First-principles data

## CuAu-ordered GaAlN₂ (space group No. 115)
GGA-PBEsol results
mh* (harmonic average over directions): 0.511 m_e
Voigt–Reuss–Hill shear modulus: 112.1 GPa
Young's modulus E in the Hill approximation: 282.2 GPa
elastic stiffness coefficient c11: 383.6 GPa
elastic stiffness coefficient c12: 51.50 GPa

## Ta-Ru-Al compound Ta₂RuAl (space group No. 139), on the lattice of Ta2RuCu
GGA-PBEsol results
resistivity–mean free path product in the basal plane: 8.176 10⁻¹⁶ Ω m²
ρλ along the c-axis: 4.984 10⁻¹⁶ Ω m²